Computed values

We ran r²SCAN on Al₂MgTe₄ [R3̄m] (element: Te) and found that its average Te 3d5/2 screening shift is 1.18 eV.
We ran r²SCAN on barium tritelluride [P4̄2₁m] (element: Te) and found that its average Te 3d5/2 screening shift is 0.56 eV.
We ran r²SCAN on In₂Te₃Tl₂ [R3̄m] (element: Te) and found that its average Te 3d5/2 screening shift is 0.59 eV.